compound & space group & system & theory & remark & top zone-centre optical mode [cm^-1] \\
\hline
tetragonal SrLuSb & I4/mmm & - & HSE06 hybrid DFT & without LO-TO splitting & 128 \\
BaPdCdGa & R3m & +2% uniaxial strain along [0001], other dimensions held & DFT (PBEsol) & without LO-TO splitting & 172 \\
LaHgHfAs3 & P21/m & - & DFT (PBEsol) & without LO-TO splitting & 218 \\
trigonal Pb2SiC & P3m1 & - & HSE06 hybrid DFT & without LO-TO splitting & 802 \\